Formula  Space group  Case  Functional  Remark  Result
Si(100)-(2×1) surface with all dimers doubly occupied by Br (one per dimer atom)  -  one impact of a neutral 50 eV Ar atom, incident at 30° from the normal, on a line that passes 1.73 Å from Br 2.1 Å above the top and 1.54 Å from Si 1.2 Å below the top, slab at 0 K, depths below the host's highest atom, negative above it  r2SCAN molecular dynamics  the slab is thin for this impact; one trajectory, not a mean  projectile depth position (t = 27.5 fs) -1.57 Å; projectile depth position (t = 32.3 fs) -0.98 Å; projectile depth position (t = 53.1 fs) 1.44 Å; projectile depth position (t = 222 fs) 2.84 Å; projectile depth position (t = 384 fs) 4.65 Å; projectile depth position (t = 555 fs) 3.67 Å
bilayer of WSiGeN4 (N-Si-N-W-N-Ge-N from the bottom) on MoSi2N4 sliding from AbBcBbA BcCaCcB to AbBcBbA CaAbAaC stacking  -  stacking listed bottom to top, anions in uppercase, layers strained to a common in-plane lattice constant  r2SCAN+rVV10  not checked against measurements  interlayer binding energy (in AbBcBbA CaAbAaC stacking) 26.88 meV/Å²; sliding barrier (out of AbBcBbA CaAbAaC stacking) 13.44 meV per unit cell; sliding barrier per area (out of AbBcBbA CaAbAaC stacking) 1.824 meV/Å²; sliding barrier (out of AbBcBbA BcCaCcB stacking) 13.42 meV per unit cell; peak interlayer shear stress (out of AbBcBbA CaAbAaC stacking) 547 MPa
the reaction Ni(CH3CH(CH2)NCHCHNCH(CH3)CH3)* → Ni* + CH3CH(CH2)NCHCHNCH(CH3)CH3* on Al-terminated NiAl(100)  -  -  r2SCAN+rVV10//rev-vdW-DF2  this method puts whole depositions too far uphill  reaction energy relative to isolated adsorbed species, without coadsorbate interactions -0.11 eV
amorphous In-Zn-O with In:Zn = 1:5  -  Zn atom (bonded to 4 O; 3.19 Å from the defect) at an O vacancy (charge +2; the missing O was bonded to 3 In and 1 Zn; nearest metals In at 2.3 Å, In at 2.4 Å, In at 2.7 Å, Zn at 2.8 Å and Zn at 3.2 Å)  HSE06 on r2SCAN geometries  such values missed their lab check; a learned potential made the glass  zinc-67 quadrupolar coupling C_Q 24.5 MHz
near-interfacial V_Ge center in a SiO2-on-Ge(001) stack  -  0.8 Å into the Ge from interface 1, at a site bonded to 2 Ge + 2 O  HSE06 hybrid DFT  one site in one model; includes a wider rearrangement of the stack; the carrier is trapped on other atoms nearby; not converged with the cell's size; this method missed its lab check  defect level (0/-1) above EV of germanium 0.30 eV; separation of the Ge conduction-band bottom from the 0/-1 charge-state transition level, E_CBM − ε 0.36 eV; trap energy ET − EV for the 0/-1 transition, with respect to the a-SiO2 valence band 3.69 eV; trap depth below the conduction band of amorphous SiO2, 0/-1 transition 3.78 eV
TiAl  P4/mmm  interstitial Cl, under 1 bar each of HCl and H2, if no compound forms  r2SCAN+rVV10 on rescaled r2SCAN geometries  not checked against measurements; run without spin, though r2SCAN would give the crystal moments  base-10 logarithm of the solid solubility of chlorine at 100 °C in atoms per matrix atom -44.5; base-10 logarithm of the solid solubility of chlorine at 400 °C in atoms per matrix atom -27.1; base-10 logarithm of the solid solubility of chlorine at 800 °C in atoms per matrix atom -18.9
reaction Co(iPr-amd)2(g) + 2 BH3(g) → Co(s) + 2 BH2N(C(CH3)(NCH(CH3)2))(CH(CH3)2)(g) + H2(g)  -  iPr-amd: N,N'-diisopropylacetamidinate  optB88-vdW//rev-vdW-DF2  this method missed its lab check, putting depositions too far uphill  electronic reaction energy ΔEr -4.51 eV; reaction free energy ΔG(T = 200 °C, pi = 1 bar for each gas) -4.47 eV; reaction free energy ΔG(T = 300 °C, pi = 1 bar for each gas) -4.47 eV; reaction free energy ΔG(T = 400 °C, pi = 1 bar for each gas) -4.47 eV
P in-diffusion at Ni/Si-terminated NiSi(111)  -  b < a < c, 1.3×10¹⁴ P atoms/cm², inward from the best on-surface site to the best site in the top 2.15 Å  BEEF-vdW + harmonic transition-state theory on rescaled rev-vdW-DF2 geometries and vibrations  not checked against measurements; the saddle leads to a state with a displaced host atom  base-10 logarithm of the rate constant in s⁻¹ at 200 °C -22.3; base-10 logarithm of the rate constant in s⁻¹ at 300 °C -16.3; base-10 logarithm of the rate constant in s⁻¹ at 400 °C -12.0
As vacancy near the interface of In0.5Ga0.5P strained in-plane to the GaAs(001) lattice  -  4.9 Å inside the GaAs layer from interface no. 1, 4-fold Ga coordination  r2SCAN meta-GGA  one site in one model; a metastable level in HSE06; the same calculation in HSE06 missed its lab check  +1/0 CTL relative to the GaAs VBM 0.48 eV; 0/-1 CTL relative to the GaAs VBM 0.45 eV
gas-phase dissociation Zr(NCO)(NMe2)3 → Zr(NCO)(NMe2)2 + NMe2  -  -  PBE0-D3(BJ)//ωB97X-D3(BJ)  not checked against measurements  ΔE_diss(0 K) 3.71 eV
gaseous TiCl4(CO)  -  name: carbonyltetrachlorotitanium  CCSD(T)//ωB97X-D3(BJ)  not checked against measurements  ionisation energy (vertical) 11.44 eV; adiabatic ionization energy 10.47 eV
zirconium disilicide  Cmcm, orthorhombic  freestanding (010) thin film (t = 0.99 nm), [100] transport at 300 K, 6 atomic layers, two Si-terminated surfaces with an as-cut outer Si–Zr interlayer distance of 2.14 Å  r2SCAN meta-GGA  not checked against measurements  ballistic conductance normalised to width 11.4 G₀/nm; Sharvin conductance per unit area 0.892 ×10¹⁵ S/m²; (G_bal/A)/(G_bal/A)_bulk 2.69; σ/σ_bulk in the constant relaxation time approximation with τ = τ_bulk 1.71